hexagonal Ag2Ba (P6/mmm); r2SCAN; bare conduction-electron plasma energy Ep 4.06 eV; minimum unscreened ħω_p over polarizations 3.26 eV; lowest volume plasmon energy Ep 7.62 eV; −ε1/ε2 at 633 nm 0.63; solar absorptance αs (opaque) 43 %; visible transmittance T_vis at a film thickness of 10 nm 41 %
monoclinic AgNiSb4 (P21/c); r2SCAN; bare conduction-electron plasma energy Ep 4.23 eV; minimum unscreened ħω_p over polarizations 4.15 eV; lowest volume plasmon energy Ep 15.83 eV; −ε1/ε2 at 633 nm 0.29; solar absorptance αs (opaque) 32 %; visible transmittance T_vis at a film thickness of 10 nm 14 %
monoclinic In4Cu2Ca3 (C2/m); r2SCAN; bare conduction-electron plasma energy Ep 3.79 eV; minimum unscreened ħω_p over polarizations 2.97 eV; lowest volume plasmon energy Ep 11.49 eV; −ε1/ε2 at 633 nm 0.56; solar absorptance αs (opaque) 39 %; visible transmittance T_vis at a film thickness of 10 nm 30 %
hexagonal Rh2BiTe2 (P63/mmc); r²SCAN+rVV10; bare conduction-electron plasma energy Ep 4.28 eV; minimum unscreened ħω_p over polarizations 2.93 eV; lowest volume plasmon energy Ep 18.51 eV; −ε1/ε2 at 633 nm 0.24; solar absorptance αs (opaque) 39 %; visible transmittance T_vis at a film thickness of 10 nm 24 %
tetragonal GaZrMg (I4/mmm); r2SCAN; bare conduction-electron plasma energy Ep 3.99 eV; minimum unscreened ħω_p over polarizations 2.36 eV; lowest volume plasmon energy Ep 14.87 eV; solar absorptance αs (opaque) 46 %; visible transmittance T_vis at a film thickness of 10 nm 25 %; width of the energy range where the principal components of Re ε differ in sign 0.00 eV
orthorhombic Ga7Cu5Ba (Imm2); r2SCAN; bare conduction-electron plasma energy Ep 5.04 eV; minimum unscreened ħω_p over polarizations 4.89 eV; lowest volume plasmon energy Ep 13.14 eV; −ε1/ε2 at 633 nm 0.47; solar absorptance αs (opaque) 30 %; visible transmittance T_vis at a film thickness of 10 nm 15 %
orthorhombic AlRu2YC (Cmcm); r2SCAN; bare conduction-electron plasma energy Ep 3.56 eV; minimum unscreened ħω_p over polarizations 2.34 eV; lowest volume plasmon energy Ep 16.69 eV; −ε1/ε2 at 633 nm 0.01; solar absorptance αs (opaque) 44 %; visible transmittance T_vis at a film thickness of 10 nm 27 %
tetragonal Co2YbSi2 (I4/mmm); r2SCAN; bare conduction-electron plasma energy Ep 3.68 eV; minimum unscreened ħω_p over polarizations 3.17 eV; lowest volume plasmon energy Ep 17.61 eV; −ε1/ε2 at 633 nm 0.24; solar absorptance αs (opaque) 44 %; visible transmittance T_vis at a film thickness of 10 nm 38 %
orthorhombic ZnAgLa2 (Pmm2); r2SCAN; bare conduction-electron plasma energy Ep 3.57 eV; minimum unscreened ħω_p over polarizations 3.41 eV; lowest volume plasmon energy Ep 11.30 eV; −ε1/ε2 at 633 nm 0.42; solar absorptance αs (opaque) 37 %; visible transmittance T_vis at a film thickness of 10 nm 27 %
monoclinic Ag6YCa (C2/m); r2SCAN; bare conduction-electron plasma energy Ep 4.95 eV; minimum unscreened ħω_p over polarizations 4.57 eV; lowest volume plasmon energy Ep 9.76 eV; −ε1/ε2 at 633 nm 1.0; solar absorptance αs (opaque) 30 %; visible transmittance T_vis at a film thickness of 10 nm 45 %
orthorhombic In5AgSc2 (Pbam); r2SCAN; bare conduction-electron plasma energy Ep 4.28 eV; minimum unscreened ħω_p over polarizations 4.16 eV; lowest volume plasmon energy Ep 12.15 eV; −ε1/ε2 at 633 nm 0.44; solar absorptance αs (opaque) 36 %; visible transmittance T_vis at a film thickness of 10 nm 18 %
tetragonal TiScO (P4/nmm); r2SCAN; bare conduction-electron plasma energy Ep 2.21 eV; lowest volume plasmon energy Ep 7.27 eV; −ε1/ε2 at 633 nm 0.37; solar absorptance αs (opaque) 46 %; visible transmittance T_vis at a film thickness of 10 nm 49 %; avg. Im ε_inter for λ from 800 to 2500 nm 38
rhombohedral AmFrTe2 (R-3m); r²SCAN+rVV10; bare conduction-electron plasma energy Ep 1.60 eV; minimum unscreened ħω_p over polarizations 0.60 eV; lowest volume plasmon energy Ep 8.99 eV; solar absorptance αs (opaque) 79 %; visible transmittance T_vis at a film thickness of 10 nm 72 %; width of the energy range where the principal components of Re ε differ in sign 0.17 eV
NbTe2 (P63/mmc); r²SCAN+rVV10; bare conduction-electron plasma energy Ep 1.50 eV; minimum unscreened ħω_p over polarizations 1.04 eV; lowest volume plasmon energy Ep 6.93 eV; solar absorptance αs (opaque) 63 %; visible transmittance T_vis at a film thickness of 10 nm 37 %; width of the energy range where the principal components of Re ε differ in sign 0.00 eV
Sc4SnS2 (Cmcm); r2SCAN; bare conduction-electron plasma energy Ep 2.72 eV; minimum unscreened ħω_p over polarizations 2.08 eV; lowest volume plasmon energy Ep 16.80 eV; solar absorptance αs (opaque) 50 %; visible transmittance T_vis at a film thickness of 10 nm 38 %; width of the energy range where the principal components of Re ε differ in sign 0.00 eV
orthorhombic Ga5Cu (Cmmm); r2SCAN; bare conduction-electron plasma energy Ep 8.99 eV; minimum unscreened ħω_p over polarizations 7.65 eV; lowest volume plasmon energy Ep 13.81 eV; −ε1/ε2 at 633 nm 1.3; solar absorptance αs (opaque) 15 %; visible transmittance T_vis at a film thickness of 10 nm 11 %
Ca2InSnN (P4/mmm); r2SCAN; bare conduction-electron plasma energy Ep 3.79 eV; minimum unscreened ħω_p over polarizations 3.61 eV; lowest volume plasmon energy Ep 11.44 eV; −ε1/ε2 at 633 nm 0.03; solar absorptance αs (opaque) 48 %; visible transmittance T_vis at a film thickness of 10 nm 24 %
cubic RuMn4W (F-43m); r2SCAN; bare conduction-electron plasma energy Ep 2.57 eV; lowest volume plasmon energy Ep 10.70 eV; solar absorptance αs (opaque) 36 %; visible transmittance T_vis at a film thickness of 10 nm 12 %; avg. Im ε_inter for λ from 800 to 2500 nm 57
CoPd2Al8 (C2/m); r2SCAN; bare conduction-electron plasma energy Ep 4.60 eV; minimum unscreened ħω_p over polarizations 3.98 eV; lowest volume plasmon energy Ep 16.99 eV; −ε1/ε2 at 633 nm 0.01; solar absorptance αs (opaque) 40 %; visible transmittance T_vis at a film thickness of 10 nm 22 %
orthorhombic GaPd8Nb2 (Immm); r2SCAN; bare conduction-electron plasma energy Ep 3.02 eV; minimum unscreened ħω_p over polarizations 1.70 eV; solar absorptance αs (opaque) 42 %; visible transmittance T_vis at a film thickness of 10 nm 13 %; width of the energy range where the principal components of Re ε differ in sign 0.00 eV; avg. Im ε_inter for λ from 800 to 2500 nm 31
monoclinic Pt6Pd2Rh (C2/m); r2SCAN; bare conduction-electron plasma energy Ep 7.39 eV; minimum unscreened ħω_p over polarizations 7.01 eV; lowest volume plasmon energy Ep 22.47 eV; −ε1/ε2 at 633 nm 1.5; solar absorptance αs (opaque) 16 %; visible transmittance T_vis at a film thickness of 10 nm 19 %
tetragonal AuNi4La2P3 (P-4m2); r2SCAN; bare conduction-electron plasma energy Ep 3.34 eV; minimum unscreened ħω_p over polarizations 1.89 eV; lowest volume plasmon energy Ep 14.82 eV; solar absorptance αs (opaque) 48 %; visible transmittance T_vis at a film thickness of 10 nm 29 %; width of the energy range where the principal components of Re ε differ in sign 0.00 eV
tetragonal AgYO (P4/nmm); r2SCAN; bare conduction-electron plasma energy Ep 1.58 eV; minimum unscreened ħω_p over polarizations 0.64 eV; lowest volume plasmon energy Ep 12.77 eV; −ε1/ε2 at 633 nm 0.05; solar absorptance αs (opaque) 44 %; visible transmittance T_vis at a film thickness of 10 nm 49 %
Sc3Pt4Al7 (C2/m); r2SCAN; bare conduction-electron plasma energy Ep 3.71 eV; minimum unscreened ħω_p over polarizations 2.46 eV; lowest volume plasmon energy Ep 16.81 eV; −ε1/ε2 at 633 nm 0.37; solar absorptance αs (opaque) 38 %; visible transmittance T_vis at a film thickness of 10 nm 28 %
hexagonal SnPt3La2 (P63/mmc); r2SCAN; bare conduction-electron plasma energy Ep 2.80 eV; minimum unscreened ħω_p over polarizations 1.61 eV; lowest volume plasmon energy Ep 11.31 eV; solar absorptance αs (opaque) 47 %; visible transmittance T_vis at a film thickness of 10 nm 25 %; width of the energy range where the principal components of Re ε differ in sign 0.00 eV
ScPdGa5 (P4/mmm); r2SCAN; bare conduction-electron plasma energy Ep 5.99 eV; minimum unscreened ħω_p over polarizations 4.15 eV; lowest volume plasmon energy Ep 14.48 eV; −ε1/ε2 at 633 nm 0.06; solar absorptance αs (opaque) 35 %; visible transmittance T_vis at a film thickness of 10 nm 15 %
Ca2AgAu3Ga4 (P-4m2); r2SCAN; bare conduction-electron plasma energy Ep 5.42 eV; minimum unscreened ħω_p over polarizations 3.57 eV; lowest volume plasmon energy Ep 11.32 eV; −ε1/ε2 at 633 nm 0.68; solar absorptance αs (opaque) 28 %; visible transmittance T_vis at a film thickness of 10 nm 29 %
orthorhombic Pt2PdB (Pnma); r2SCAN; bare conduction-electron plasma energy Ep 4.49 eV; minimum unscreened ħω_p over polarizations 3.44 eV; lowest volume plasmon energy Ep 22.94 eV; −ε1/ε2 at 633 nm 0.28; solar absorptance αs (opaque) 37 %; visible transmittance T_vis at a film thickness of 10 nm 25 %
tetragonal PdRhFe2 (P4/mmm); r2SCAN; bare conduction-electron plasma energy Ep 6.11 eV; minimum unscreened ħω_p over polarizations 5.88 eV; solar absorptance αs (opaque) 38 %; visible transmittance T_vis at a film thickness of 10 nm 15 %; width of the energy range where the principal components of Re ε differ in sign 0.00 eV; avg. Im ε_inter for λ from 800 to 2500 nm 19
ZnNi2Se3 (P-3m1); r2SCAN; bare conduction-electron plasma energy Ep 2.66 eV; minimum unscreened ħω_p over polarizations 2.37 eV; lowest volume plasmon energy Ep 19.76 eV; solar absorptance αs (opaque) 45 %; visible transmittance T_vis at a film thickness of 10 nm 23 %; width of the energy range where the principal components of Re ε differ in sign 0.00 eV
W2RhPt (Pmm2); r2SCAN; bare conduction-electron plasma energy Ep 5.73 eV; minimum unscreened ħω_p over polarizations 4.37 eV; lowest volume plasmon energy Ep 14.23 eV; solar absorptance αs (opaque) 40 %; visible transmittance T_vis at a film thickness of 10 nm 18 %; width of the energy range where the principal components of Re ε differ in sign 0.00 eV
monoclinic GaIrY2 (P21/m); r2SCAN; bare conduction-electron plasma energy Ep 3.25 eV; minimum unscreened ħω_p over polarizations 2.48 eV; lowest volume plasmon energy Ep 13.97 eV; −ε1/ε2 at 633 nm 0.21; solar absorptance αs (opaque) 41 %; visible transmittance T_vis at a film thickness of 10 nm 32 %